## Li7Zn (space group P-6m2)
revTPSS results
theoretical band gap E$_g$: 0.00 eV